Formula & Symmetry & System & Theory & Result \\
\hline
TiVO4 & Cmmm & +1.5% uniaxial strain along [001] & PBE & volume 10.4 Å³/atom \\
IrNa$_4$O$_4$ & I4/m, no. 87 & uniaxial strain ε = -3.6% along [110] & LDA & volume 12.3 Å³/atom \\
Cu$_3$NaO$_2$ & R$\bar{3}$m, no. 166 & at p = 2.5 GPa & r2SCAN+D3(BJ) & theoretical band gap 1.57 eV \\
CdSnGe$_2$As$_4$ & Cm, no. 8 & - & PBEsol & energy of formation 0.18 eV/atom \\